crystal, method, remark, result
I4₁/amd YPO₄(100) deposited on I4₁/amd TbVO₄(100), r2SCAN+rVV10, -, work of interfacial separation 1.81 J/m2; closest atomic contact across the interface 2.24 angstrom; interface dipole Δ 0.0466 eV
R-3m CdCl₂(0001) deposited on R-3 MgPSe₃(0001), r2SCAN+rVV10, -, work of interfacial separation 0.232 J/m2; closest atomic contact across the interface 3.79 angstrom; interface dipole Δ -0.0315 eV
P4₁2₁2 MgAs₄(101) deposited on P4₂/mnm GeO₂(100), r2SCAN+rVV10, -, work of interfacial separation 0.582 J/m2; closest atomic contact across the interface 2.05 angstrom; interface dipole Δ -0.865 eV
Fm-3m KBr(100) on P42/mnm TiO2(100), r2SCAN+rVV10, -, work of interfacial separation 0.374 J/m2; closest atomic contact across the interface 2.65 angstrom; interface dipole Δ -0.530 eV
Fm-3m AgBr(100) deposited on Pnma CaSnO₃(010), r2SCAN+rVV10, -, work of interfacial separation 1.12 J/m2; closest atomic contact across the interface 2.32 angstrom; interface dipole Δ -0.103 eV
C2/m TaSb2(001) on P63mc ZnO(11-20), r2SCAN+rVV10, this method failed a lab check: work of separation, work of interfacial separation 2.05 J/m2
Fm-3m Co₂MnSi(110) deposited on F-43m ZnSe(110), r2SCAN+rVV10, this method failed a lab check: work of separation, work of interfacial separation 1.64 J/m2
P4₂/mnm RuO₂(110) deposited on Fm-3m Na₂Te(111), r2SCAN+rVV10, this method failed a lab check: work of separation, work of interfacial separation 0.606 J/m2
Fm-3m SrF₂(110) deposited on P4₂/nmc Zn₃P₂(100), r2SCAN+rVV10, -, work of interfacial separation 0.748 J/m2; closest atomic contact across the interface 2.06 angstrom; interface dipole Δ -2.68 eV
Pm-3m RuAl(110) deposited on Pm-3m LaPd₃(110), r2SCAN+rVV10, -, work of interfacial separation 3.72 J/m2; closest atomic contact across the interface 2.51 angstrom; work function of RuAl minus that of LaPd₃ 0.600 eV
P4₂/mnm ZnF₂(101) deposited on Pnma LaBO₃(011), r2SCAN+rVV10, -, work of interfacial separation 0.851 J/m2; closest atomic contact across the interface 2.06 angstrom; interface dipole Δ 1.41 eV
R-3c LaCuO₃(11-20) deposited on I4₁/amd MoB(001), r2SCAN+rVV10, -, work of interfacial separation 2.97 J/m2; closest atomic contact across the interface 1.38 angstrom; work function of LaCuO₃ minus that of MoB 1.14 eV
"P6₃/mmc Mg(0001) deposited on P6/mmm YSi₂(10-10), lattice match 2", r2SCAN+rVV10, -, work of interfacial separation 1.64 J/m2; closest atomic contact across the interface 2.64 angstrom; work function of Mg minus that of YSi₂ -0.722 eV
P6/mmm TaB₂(10-12) deposited on Fm-3m CaS(100), r2SCAN+rVV10, this method failed a lab check: work of separation, work of interfacial separation 1.30 J/m2
Fd-3m Lu₂Ti₂O₇(110) deposited on Fd-3m Lu₂Sn₂O₇(110), r2SCAN+rVV10, -, work of interfacial separation 2.96 J/m2; closest atomic contact across the interface 1.93 angstrom; interface dipole Δ -0.128 eV
F-43m ZnSe(110) deposited on P-4m2 InGaP₂(100) [zincblende (110)], r2SCAN+rVV10, -, work of interfacial separation 1.44 J/m2; closest atomic contact across the interface 2.32 angstrom; interface dipole Δ -0.158 eV
Fm-3m PbF2(111) on P4/mmm K2PdCl4(100), r2SCAN+rVV10, -, work of interfacial separation 0.217 J/m2; closest atomic contact across the interface 2.77 angstrom; interface dipole Δ 1.09 eV
Fd-3m LaNi2(110) on F-43m ZnS(110), r2SCAN+rVV10, this method failed a lab check: work of separation, work of interfacial separation 1.58 J/m2
Fm-3m ThO2(111) on R-3m RbHoS2(0001), r2SCAN+rVV10, -, work of interfacial separation 0.179 J/m2; closest atomic contact across the interface 3.21 angstrom; interface dipole Δ 0.191 eV
F-43m ZnSe(110) deposited on Pnma Sb₂S₃(100), r2SCAN+rVV10, -, work of interfacial separation 0.254 J/m2; closest atomic contact across the interface 2.53 angstrom; interface dipole Δ 0.950 eV
Fm-3m Au(100) deposited on P4₁2₁2 Ti₅Si₄(001), r2SCAN+rVV10, -, work of interfacial separation 3.53 J/m2; closest atomic contact across the interface 2.44 angstrom; work function of Au minus that of Ti₅Si₄ 1.54 eV
Fm-3m ScSb(100) deposited on Fm-3m CaO(100), r2SCAN+rVV10, this method failed a lab check: work of separation, work of interfacial separation 0.704 J/m2
C2/m TiO(20-1) deposited on Pm-3m SrTiO₃(100), r2SCAN+rVV10, this method failed a lab check: work of separation, work of interfacial separation 2.02 J/m2
P4₂/mnm GeO₂(100) deposited on I-42d CuBS₂(101), r2SCAN+rVV10, -, work of interfacial separation 0.672 J/m2; closest atomic contact across the interface 1.97 angstrom; interface dipole Δ 0.591 eV
Fm-3m NaCl(100) on P-3m1 Ba3MgNb2O9(01-11), r2SCAN+rVV10, -, work of interfacial separation 1.07 J/m2; closest atomic contact across the interface 2.47 angstrom; interface dipole Δ 0.256 eV
"Fm-3m Au(110) deposited on Fm-3m CaS(100), lattice match 2", r2SCAN+rVV10, this method failed a lab check: work of separation, work of interfacial separation 0.947 J/m2
R-3m CdCl₂(0001) deposited on Fm-3m BaSe(100), r2SCAN+rVV10, -, work of interfacial separation 0.239 J/m2; closest atomic contact across the interface 3.56 angstrom; interface dipole Δ -0.00715 eV
V(110) on top of TiO₂(101) (rutile structure), r2SCAN+rVV10, this method failed a lab check: a work of adhesion's change between two substrates, work of separation (WoS) 3.32 J/m2; work of adhesion Wad (at most 2γ_metal) 3.32 J/m2; contact angle θ 82.3 deg
F-43m ZnS(110) deposited on Pnma GdAlO₃(001), r2SCAN+rVV10, -, work of interfacial separation 1.44 J/m2; closest atomic contact across the interface 2.00 angstrom; interface dipole Δ 0.926 eV
Fm-3m NdS(100) deposited on P4₁2₁2 Ti₅Si₄(001), r2SCAN+rVV10, -, work of interfacial separation 1.61 J/m2; closest atomic contact across the interface 2.33 angstrom; work function of NdS minus that of Ti₅Si₄ -1.29 eV
Cmc2₁ BaMgF₄(010) deposited on Cmcm BaZnOS(010), r2SCAN+rVV10, -, work of interfacial separation 0.394 J/m2; closest atomic contact across the interface 2.71 angstrom; interface dipole Δ -0.685 eV
"Fm-3m RbI(110) deposited on Pnma BaI₂(101), lattice match 3", r2SCAN+rVV10, -, work of interfacial separation 0.323 J/m2; closest atomic contact across the interface 3.48 angstrom; interface dipole Δ -0.916 eV